InGaZnO₄ (P2/m), (Zn_Ga + W_In) complex, Ga/Zn row ordering, q = +2, In site with 6 In–O bonds of 2.15–2.21 Å by r2SCAN (remark: such values missed their lab check) => O 1s initial-state CLS (binding-energy scale, perfect-crystal reference) of one atom at a distance of 0.8 Å from the defect centre 1.50 eV, O 1s initial-state CLS (binding-energy scale, perfect-crystal reference) of one atom at a distance of 2.1 Å from the defect centre 0.14 eV, O 1s initial-state CLS (binding-energy scale, perfect-crystal reference) of one atom at a distance of 2.3 Å from the defect centre 1.32 eV, O 1s initial-state CLS (binding-energy scale, perfect-crystal reference) of one atom at a distance of 2.4 Å from the defect centre 1.17 eV, O 1s initial-state CLS (binding-energy scale, perfect-crystal reference) of one atom at a distance of 3.0 Å from the defect centre 1.46 eV, initial-state chemical shift of the oxygen 1s binding energy, referenced to the perfect host, for the atom with the 3rd highest value among 3 distinct kinds located 3.1 Å from the centre of the defect -0.02 eV
amorphous SiO2 with 4.1 OH per nm², reaction Ru(C6H6)(chd) → Ru(C6H6)* + chd (Ru(C6H6)(chd) = (benzene)(1,3-cyclohexadiene)ruthenium) at a full inhibitor layer of bis(dimethylamino)dimethylsilane (bound by SiMe2(NMe2)2 + H* → SiC4H12N* + C2H7N; 2.1 per nm²), less one molecule per cell,, 1.45 nm² cell, gas at 10 Pa by transition-state theory on optB88-vdW//r²SCAN+rVV10 (remark: not checked against measurements; from a constrained structure, not a true saddle; one patch of a glass that a learned potential made; the constraint may raise the top; the reference layer relaxed to a lower form; the slab has a lower form; the true top may be higher; with estimated vibrations) => log10 of the rate constant from the adsorbed state in s⁻¹ at 250 °C -20.5
the reaction Mo((CH3)3CNH)((CH3)3CN)(NH2)* → Mo((CH3)3CN)(NH2)* + (CH3)3CNH* on Mo/N-terminated β-Mo2N(001) by rev-vdW-DF2 (remark: this method missed its lab check; the program warned about an electronic state) => activation energy from the adsorbed reactant 0.64 eV
cyclo[C(CH2)CHCHCHCHCH] adsorbed on Mo(110) precovered with 9.1 O per nm², slab area 1.75 × 10⁻¹⁴ cm² per cell by RPBE//rev-vdW-DF2 (remark: the same calculation in rev-vdW-DF2 missed its lab check on clean surfaces; the clean surface's cell may differ in width) => change in E_ads with respect to the pristine surface (positive = less strongly bound) 1.69 eV
amorphous InGaZnO_x (In/Ga/Zn molar ratio 3/1/1), O atom (bonded to 3 In and 1 Ga; 3.29 Å from the defect) at an O vacancy holding one H (charge +1; as H on metal; the missing O was bonded to 2 In and 2 Zn; nearest metals Zn at 2.0 Å, In at 2.1 Å, In at 2.4 Å, Zn at 2.6 Å and Zn at 3.1 Å) by r2SCAN (remark: such values missed their lab check; a learned potential made the glass; the sign means little, as η is near 1) => nuclear quadrupole coupling constant C_Q of ¹⁷O -1.28 MHz, quadrupolar asymmetry parameter η_Q 0.90
an O vacancy near the interface of amorphous SiO2 on β-Ga2O3(-201), 1.4 Å into the amorphous SiO2 from interface 1, at a site bonded to 2 Si by r2SCAN (remark: one site in one model; not converged with the cell's size; the same calculation in HSE06 missed its lab check) => (+2/0) CTL referenced to the VBM of β-Ga₂O₃ 2.38 eV
Al–Cl bond cleavage in adsorbed AlCl on Cu(111), leaving Al* and Cl* by optB88-vdW//rev-vdW-DF2 (remark: the same calculation in rev-vdW-DF2 missed its lab check) => activation energy from the adsorbed reactant 0.96 eV, apparent activation barrier, referenced to the gas-phase reactant -1.13 eV
wurtzite Al0.75Sc0.25N with B on 4.17% of the cation sites, stress-free, one quasi-random Al34Sc12B2N48 cell, lowest unconstrained path found for polarization reversal in 48 formula units by LDA (remark: not checked against measurements) => energy barrier to polarisation reversal, ΔE_b 65.0 meV per formula unit
cubic BAs (F-43m), Se on As's site, charge +1, no free-carrier scattering, 1e20 defects/cm³ by r²SCAN + T-matrix and Boltzmann transport (remark: this method missed its lab check on dopants that give free carriers) => lattice thermal conductivity κ_L at 300 K in the mass-only approximation for defect scattering 1270 W m⁻¹ K⁻¹, lattice thermal conductivity κ_L at 300 K including only the force-constant perturbation of the defect 863 W m⁻¹ K⁻¹
a free-standing (100) film of 8 cation layers cut from tetragonal (P42/nmc) HfO2, indexed on a 3.6 × 3.6 × 5.2 Å cell, at -1.5% biaxial strain, bare by r²SCAN on r²SCAN+rVV10 geometries (remark: not checked against measurements; the film left that phase as it relaxed, and what it became depends on the search) => surface excess energy per unit area, averaged over both sides and referenced to the equally strained crystal 1.343 J m⁻², relative energy (unstrained monoclinic P21/c bulk taken as zero) 543.6 meV per cation, absolute value of the vacuum-level discontinuity across the film 0.00 eV
NH₂/NH-terminated β-Si₃N₄(0001) (6.0 NH₂ nm⁻², 6.0 NH nm⁻²), reaction Ru(dmbd)(CO)3 → Ru(dmbd)(CO)2* + CO (neutral ligand's displacement; dmbd = 2,3-dimethylbutadiene), slab model with a 1.50 nm² lateral cell by rev-vdW-DF2//r²SCAN+rVV10 (remark: not checked against measurements) => activation barrier relative to the adsorbed state 1.58 eV, TS energy vs. separated reactants 1.10 eV, E_a,rev (from an intermediate) 0.92 eV, overall kinetic barrier for reaction and desorption (largest cumulative climb between any state and a later one) 1.58 eV
O diffusion along the Σ11 symmetric tilt grain boundary of fcc Rh with boundary plane (113) and tilt axis [1-10] by PBEsol (remark: the same calculation in r2SCAN missed its lab check) => O_i migration barrier, [1-10] direction 0.73 eV, O_i migration barrier, [33-2] direction 1.49 eV
LaPd (Cmcm), (011) surface orientation, [100] transport direction, no grain boundaries, purely diffuse surface scattering by r²SCAN + a Boltzmann size-effect model (remark: not checked against measurements; its bulk resistivity comes from a calculation that missed its lab check) => electrical resistivity at T = 295 K for a square cross-section interconnect line with 5 nm width 42.6 uOhm cm, electrical resistivity at T = 295 K for a square cross-section interconnect line with 10 nm width 32.7 uOhm cm, electrical resistivity at T = 295 K for a square cross-section interconnect line with 20 nm width 27.8 uOhm cm
formation of the VCl⁺/O⁻ ion pair in electron collisions with free VOCl molecules by PBE0-D3(BJ)//ωB97X-D3(BJ) (remark: not checked against measurements) => 0 K thermochemical threshold energy 12.33 eV
gas-phase ion-pair process e⁻ + PtO(OH) → PtO⁺ + OH⁻ + e⁻ by B2GP-PLYP-D3(BJ)//ωB97X-D3(BJ) (remark: not checked against measurements; spin-contaminated) => 0 K thermochemical threshold energy 11.56 eV
pair of neutral Si and P atoms in vacuum, lab energies for Si on stationary P, classical scattering off the repulsive wall of the lowest electronic state found by scalar-relativistic r²SCAN (remark: not checked against measurements) => S_n(E = 191 eV) 274 eV Å², S_n(E = 572 eV) 434 eV Å², S_n(E = 1907 eV) 668 eV Å², S_n(E = 5720 eV) 806 eV Å²
single adsorbed cobalt atom on (0001)-oriented ruthenium strained 3% in biaxial tension by RPBE (remark: the same calculation in r2SCAN+rVV10 missed its lab check on metal adatoms) => energy of adsorption from the free atom (negative for stable adsorption) -3.684 eV
Ni5 cluster adsorbed on monolayer MoSe₂, unreacted with the surface by r²SCAN+rVV10 (remark: this method missed its lab check; rests on an intact structure that is metastable against reacting with the surface) => energy of the heaped or upright form less the flat-lying form -0.27 eV
vacancy-compensated In-doped ZnO in the layered hexagonal phase, kept flat, with 4.17% In and 2.08% vacancies per cation site, fully relaxed, single Zn₄₅In₂O₄₈ SQS by HSE06 on r²SCAN+rVV10 geometries (remark: not checked against measurements) => energy referenced to the wurtzite polymorph 104.3 meV per formula unit
amorphous oxide of Ga and Zn in the atomic ratio 1:1, Ga atom (bonded to 4 O; 3.26 Å from the defect) at interstitial H (charge -1; as a hydroxyl; nearest metals Ga at 2.4 Å, Zn at 2.4 Å, Ga at 2.7 Å, Ga at 2.8 Å and Ga at 2.8 Å) by r2SCAN (remark: such values missed their lab check; a learned potential made the glass; metals trap two of the electrons, and in HSE06 such forms are almost never as stable as charge +1; includes a lasting rearrangement of the glass) => ⁷¹Ga C_Q 12.1 MHz, quadrupolar asymmetry parameter η_Q 0.13
GaAs (F-43m), Mn_Ga substitutional defect at a 90° Shockley partial with Ga core, Burgers vector 1/6⟨112⟩, line along ⟨110⟩, glide plane (111), core structure: glide set, with the double-period reconstruction, one defect per 16.0 Å of line by r2SCAN (remark: this method missed its lab check in Si) => segregation energy to the dislocation for charge state 0, sign chosen so that positive means attraction 0.52 eV
WO₂(CH₃)Cl + H → WO₂Cl + CH₄ reaction with all species adsorbed on W(110) by rev-vdW-DF2 (remark: this method missed its lab check; the saddle is only one stage's, and another may be higher; DFT didn't follow the whole path) => reaction barrier referenced to the separately adsorbed reactants 1.33 eV
O vacancy in the vicinity of the a-InGaZn₄O₇/a-Al₂O₃ interface, layer: amorphous InGaZn₄O₇, distance from interface 2: 0.2 Å, bonded atoms: 1 Al + 1 In + 1 Zn by HSE06 (remark: one site in one model; a metastable level; the glass itself may hold the carrier; this method missed its lab check) => E(+1/0) − E_V, with E_V of amorphous InGaZn₄O₇ 2.09 eV, E_CBM(a-InGaZn₄O₇) − ε(+1/0) 0.38 eV, E(+1/0) − E_V, with E_V of amorphous Al₂O₃ 2.20 eV, E_CBM(a-Al₂O₃) − ε(+1/0) 3.24 eV
short-circuited CoAl(110)/ZrO₂(001)/CoAl(110) capacitor with a ferroelectric Pca2_1 film, single-domain film of 8 cation layers, sharp interfaces, CoAl (CsCl structure) strained to the film lattice, P relative to cubic fluorite by RPBE on r²SCAN+rVV10 geometries (remark: the same calculation in HSE06 missed its lab check; the electrode is strained by up to 6.5%; sensitive to spin) => electron barrier height for polarization directed away from the interface 1.08 eV, electron barrier Φ_e at the interface with positive bound polarization charge 1.81 eV, hole barrier height for polarization directed away from the interface 2.87 eV, p-type Schottky barrier with polarisation pointing towards the interface 2.15 eV
AlN, (Va_Al + Be_Al) complex, spin magnetic moments of 1 and 0 μB in charge states +1 and 0, respectively, metastable in charge state +1 by DD-r²SCAN (remark: the same atoms are lower as another defect; may be a broken-symmetry spin state; the spin is unsure; such values missed their lab check) => Franck–Condon relaxation energy in charge state +1 after a vertical transition from charge state 0 1.15 eV, mean number of phonons emitted (Huang–Rhys factor) on relaxing in charge state +1 from the charge 0 geometry 21, 1D effective phonon energy ħΩ, charge +1, +1/0 CCD 48 meV, Franck–Condon relaxation energy in charge state 0 after a vertical transition from charge state +1 1.15 eV, mean number of phonons emitted (Huang–Rhys factor) on relaxing in charge state 0 from the charge +1 geometry 17, 1D effective phonon energy ħΩ, charge 0, +1/0 CCD 64 meV
amorphous InGaZnO_x (In/Ga/Zn molar ratio 2/1/2), Zn atom (neighbours O at 1.90, 2.01 and 2.03 Å; H at 1.57 Å; nearest metal Zn at 2.79 Å; 1.57 Å from the defect) at an O vacancy holding one H (charge -1; as H on metal; the missing O was bonded to 1 In, 1 Ga and 2 Zn; nearest metals Ga at 1.5 Å, In at 1.9 Å, Zn at 2.2 Å, In at 3.0 Å and In at 3.6 Å) by HSE06 on r²SCAN geometries (remark: such values missed their lab check; a learned potential made the glass; metals trap two of the electrons, and in HSE06 such forms are almost never as stable as charge +1) => ⁶⁷Zn NQCC (C_Q) 30.0 MHz, quadrupolar asymmetry parameter η_Q 0.15
Mo3Si (Pm-3n), H trapped at a vacancy of Mo, H next to 3 Mo and 1 Si, including the vacancy's formation, H taken from H2 gas, removed Mo referred to the pure element by r2SCAN (remark: not checked against measurements) => solution energy without ZPE correction 2.23 eV, solution energy E_sol including zero-point energy 2.31 eV
a shorted capacitor of polar (Pca21) Hf0.5Zr0.5O2 (111) between Ru(0001) electrodes, 6 cation planes thick, ordered alloy, hcp Ru strained to fit the film, abrupt single-domain model, polarization counted from cubic fluorite, with 1/2 O removed for each outermost cation at its top interface, polarized toward the top interface by PBEsol on r²SCAN+rVV10 geometries (remark: not checked against measurements; includes any change in the interface's reconstruction) => relative formation energy ΔE_f (stoichiometric interface as zero, O₂ reservoir at 0 K, uncorrected) 3.51 eV per O removed
otherwise Cl-terminated Ge(001)-(2×1), reaction SiH4(g) → SiH3* + H* (dissociative adsorption) at the two atoms of one dimer (bare Ge and bare Ge), slab model with a 2.56 nm² lateral cell by transition-state theory on rev-vdW-DF2//r²SCAN+rVV10 (remark: r2SCAN+rVV10 missed its lab check on barriers) => log10(rate/s⁻¹) per free site from the gas at 1 Torr, 300 °C 1.0, log10(rate/s⁻¹) per free site from the gas at 1 Torr, 400 °C 1.3, log10(rate/s⁻¹) per free site from the gas at 1 Torr, 500 °C 1.6
aqueous reaction of water with the SiGe model cluster GeH₂(OH)-SiH₃ that breaks the Ge–Si bond, model with 3 extra explicit waters, reacting directly in pure water without forming an adduct by PBE0-D3(BJ)/SMD//B3LYP-D4 (remark: this method missed its lab check) => reactant-complex free energy at 25 °C, referenced to the free reactants 8.0 kJ mol⁻¹, ΔG(separated reactants → TS1) at 25 °C for Ge–Si cleavage with Ge–O formation and H transfer 162.2 kJ mol⁻¹, ΔG of the intermediate vs. separated reactants (bond broken, new group bound to the center, 25 °C) 142.1 kJ mol⁻¹, Gibbs energy ΔG of the post-reactive complex relative to the reactants at infinite separation (25 °C) 3.7 kJ mol⁻¹
clean (111) surface of iridium, surface Ir atom (bonded to 9 Ir, and to Ir of the adsorbate; level with the adsorbate-free surface's top heavy atom; one of 2 alike) beside intact adsorbed (1,3-cyclohexadiene)(methylcyclopentadienyl)iridium, adsorbate coverage of 0.98 per nm² by r²SCAN ΔSCF on r²SCAN+rVV10 geometries (remark: its lab check passed, but had no case like this; partly dissociated, with a bond stretched by over 18%) => Ir 4f7/2 core-level binding energy relative to E_F (calibrated against one experimental peak) 60.41 eV, Ir 4f7/2 chemical shift referenced to the substrate's own Ir 4f7/2 line -0.40 eV, initial-state component of the Ir 4f7/2 binding energy shift with respect to the substrate line -0.41 eV, final-state component of the Ir 4f7/2 CLS (referenced to the substrate line) 0.01 eV
clean (0001) surface of cobalt, surface Co atom (bonded to H and 9 Co; level with the adsorbate-free surface's top heavy atom; one of 2 alike) beside reacted trisilylamine (split into H8NSi3 (on Co) and H (on Co)), adsorbate coverage of 1.19 per nm² by r²SCAN ΔSCF on r²SCAN+rVV10 geometries (remark: its lab check passed, but had no case like this; its calibration, in a metal, may not carry over; other products may be lower; about the mean of a spin-split line) => Co 2p3/2 core-level binding energy relative to E_F (calibrated against one experimental peak) 778.34 eV